DFT results

| formula | space group | system | theory | remark | result |
|---|---|---|---|---|---|
| aqueous reaction HF + H7FO12Si8 (SMILES F[Si]12O[SiH]3O[SiH]4O[SiH]5O[SiH](O3)O[SiH](O[SiH](O5)O[SiH](O4)O1)O2) → H8F2O12Si8 (SMILES O[SiH]1O[SiH]2O[SiH]3O[SiH](O1)O[SiH]1O[SiH](O3)O[SiH](O2)O[Si](F)(F)O1) | - | 1 M undissociated species in pure water, implicit solvent only | ωB97M-V/SMD//B3LYP-D4 | checked against only a few measurements; the continuum hydrates HF too weakly | ΔG of reaction (25 °C) 0.3 kJ mol⁻¹; electronic reaction energy ΔE -32.9 kJ mol⁻¹ |
| gallium antimonide | F-43m | PKA on the Sb sublattice, 144-atom cell, T = 0 K, struck atom bound to 4 Ga atoms, initial momentum tilted about 3° from [100] and 52° from the direction of a bonding partner, Ga atom 4.7 Å forward along the recoil axis at a lateral offset of 2.0 Å | r2SCAN molecular dynamics | - | maximum PKA displacement at a recoil energy of 6.91 eV 1.87 angstrom; maximum PKA displacement at a recoil energy of 8.29 eV 2.37 angstrom; maximum PKA displacement at a recoil energy of 9.95 eV 3.14 angstrom; maximum PKA displacement at a recoil energy of 11.9 eV 3.66 angstrom; maximum PKA displacement at a recoil energy of 13.1 eV 4.25 angstrom; maximum PKA displacement at a recoil energy of 14.3 eV 4.97 angstrom |
| vapor-phase conversion of SnCl4 to Sn(CH3N(CH3)NH)Cl3 by protonolysis with (CH3)2NNH2 (byproduct HCl) | - | - | ωB97X-D3(BJ) | - | Sn–Cl interatomic distance for the bond that reacts in the first reactant 2.28 angstrom; MBO of the reacting Sn–Cl bond in reactant 1 1.04; Sn Hirshfeld charge (first reactant) 0.56 e; H–N interatomic distance for the bond undergoing reaction in the second reactant 1.01 angstrom; Mayer bond order of the reacting H-N bond in the second reactant 0.99 |
| SrTiO3 (perovskite, 8 f.u. cell, 4 Bi in place of Sr, 4 Sc in place of Ti) | - | one SQS, stress-free, space group Cc, pseudocubic axes a ≤ b ≤ c, single domain at 0 K and fixed strain | DFT (LDA) | the same calculation in r2SCAN+rVV10 missed its lab check; a very soft mode makes the permittivity uncertain along one axis; the cell is polar, so this may be a frozen ferroelectric's response; omits the quantum motion that keeps real SrTiO3 non-polar | average total (electronic + ionic) dielectric constant 102; static k-value in the a direction 76.3; total (electronic + ionic) dielectric constant along b 114; c-axis static κ 114 |
| gallium zinc oxide (amorphous, 5 Ga per 1 Zn) | - | O atom (bonded to 3 Ga; 3.18 Å from the defect) at an O vacancy (charge 0; the missing O was bonded to 2 Ga and 1 Zn; nearest metals Ga at 1.6 Å, Ga at 1.7 Å, Zn at 2.6 Å, Ga at 3.0 Å and Ga at 3.3 Å) | HSE06 on r2SCAN geometries | such values missed their lab check; a learned potential made the glass | C_Q(¹⁷O) 4.54 MHz |
| CH3C(CH3)O(ads) → CH3C(CH2)O(ads) + H(ads) on the W(110) surface | - | - | rev-vdW-DF2 | this method missed its lab check | forward activation barrier from the adsorbed reactant 0.46 eV; Ea,app (from the gas-phase reactant) -1.50 eV |
| SiO2(101) (α-cristobalite, 4.9 single silanols/nm²) | - | band of the antisymmetric deformation of CH3 bonded to N (12 modes per cell) at the reacting site after the step Zr-O-H* + Hf(NMe2)4 → Zr-O-Hf(NMe2)3* + HNMe2 (earlier: ZrCl4 binds at O-H and loses Cl as HCl, then H2O replaces the grafted group's Cl with OH, releasing HCl (three times)), cell area 1.6 nm² | r2SCAN+rVV10 | not checked against measurements; the product may have lower forms | infrared band strength per cell for out-of-plane polarisation 34 km/mol |
| tungsten carbide | P-6m2 | K diffusion by exchange with a vacancy, W-site substitutional–vacancy pair, vacancy also on the W site | DFT (r2SCAN) | - | Bader charge of K in the lowest-energy configuration 0.64 e; magnetic moment of K in the lowest-energy state 0 Bohr magnetons; defect-induced volume change upon relaxation, lowest-energy state 7.3 Å³; minimum K-C distance in the ground state 2.32 angstrom |